[mBEEF] NbS2 (niobium disulfide) [R-3m, No. 166]: D(E) averaged from about 0.4 eV below to about 0.4 eV above EF = 0.511 states/eV per atom
[r²SCAN+SOC] Au7Cu2 [P-31m, No. 162], Pd replacing Au (Pd_Au) (next to 6 Au and 6 Cu), substitution level 1/21 (remark: doubtful): D(E) averaged from about 0.4 eV below to about 0.4 eV above EF = 0.254 states/eV per atom
[r2SCAN meta-GGA] Ba2Pd6BSb [C2/m, No. 12], neutral native B interstitial (B_i), 30 atoms per supercell (remark: doubtful: the average over energy may be far from the value at the Fermi level itself, and can even change the other way): D(E) averaged from about 0.4 eV below to about 0.4 eV above EF = 0.449 states/eV per atom
[r2SCAN meta-GGA] Ta4NbC4 [I4/m, No. 87], B replacing C (B_C), substitution level 1/16: D(E) averaged from about 0.4 eV below to about 0.4 eV above EF = 0.339 states/eV per atom
[v2-sregTM] CoPtPdNi [I-4m2, No. 119]: D(E) averaged from about 0.4 eV below to about 0.4 eV above EF = 1.059 states/eV per atom, spin polarisation in the vicinity of the Fermi level = -53.54 %, largest on-site spin moment = 1.959 μ_B
[DFT-LDA] Y2GaSnGe [P21/m, No. 11]: D(E) averaged from about 0.4 eV below to about 0.4 eV above EF = 0.542 states/eV per atom
[HSE03] YZn6Ga2 [P4/mmm, No. 123]: D(E) averaged from about 0.4 eV below to about 0.4 eV above EF = 0.227 states/eV per atom
[r2SCAN meta-GGA] Mn5O8 [R-3m, No. 166], neutral Mn-site vacancy (V_Mn) (site 2 of 3), 26 atoms per supercell: D(E) averaged from about 0.4 eV below to about 0.4 eV above EF = 0.284 states/eV per atom, spin polarisation in the vicinity of the Fermi level = 29.83 %, total spin moment ms of the cell = 30.32 μ_B, largest on-site spin moment = 4.070 μ_B
[r²SCAN+SOC] BaAg6P2 [P4/mmm, No. 123], neutral Ag-site vacancy (V_Ag) (14-fold site), 36 atoms per supercell (remark: doubtful): D(E) averaged from about 0.4 eV below to about 0.4 eV above EF = 0.256 states/eV per atom
[HSE12] Pt2Se3Te [P2/m, No. 10]: D(E) averaged from about 0.4 eV below to about 0.4 eV above EF = 0.158 states/eV per atom
[HSE12s] La2RuPd [Fm-3m, No. 225]: D(E) averaged from about 0.4 eV below to about 0.4 eV above EF = 0.464 states/eV per atom
[r2SCAN meta-GGA] Zr2AuZn [Fmmm, No. 69]: D(E) averaged from about 0.4 eV below to about 0.4 eV above EF = 0.914 states/eV per atom